First-principles data

crystal; space group; case; theory; remark; result
diamond cubic Si; -; Ta_Si, charge -1, spin 1, about Td symmetry, nucleus: Si with 3 Si at 2.34 Å and 1 Ta at 2.49 Å, 2.49 Å from the atom with the most spin, mean of 4 alike; PBEsol on HSE06 geometries; -; net unpaired spin inside the atomic Voronoi polyhedron 0.060 electrons
monoclinic HfO2; -; (V_Hf–V_O) defect complex, charge -3, spin 1/2, on the O site with 3 Hf at a mean 2.08 Å, about C1 symmetry, nucleus: Hf with 6 O at 2.03 to 2.23 Å, with the most spin; PBEsol on HSE06 geometries; -; net unpaired spin inside the atomic Voronoi polyhedron 0.355 electrons
4H-CSi; P63mc, #186; (F_C–V_Si) defect complex, 4H polytype, charge +2, spin 3/2, on the hexagonal site of Si and the quasi-cubic site of C, about Cs symmetry, nucleus: Si with 4 C at 1.85 to 1.90 Å, 1.85 Å from the atom with the most spin, mean of 2 alike, the lower in isotropic coupling's size of 2 such; HSE06; "a state with opposed spins is lower; not HSE06's ground state"; "net unpaired spin inside the atomic Voronoi polyhedron 0.010 electrons; s-orbital spin population in the atom's PAW sphere -0.004 electrons; local p-channel spin population (PAW-sphere projection) -0.009 electrons; Nd↑ − Nd↓ in the atom's PAW sphere 0.012 electrons"
alpha-quartz O2Si; -; (V_Si–H_i) defect complex, charge +1, spin 1, about C1 symmetry, nucleus: Si with 4 O at 1.61 to 1.70 Å, 3.7 Å from the atom with the most spin; PBEsol on HSE06 geometries; -; net unpaired spin inside the atomic Voronoi polyhedron 0.000 electrons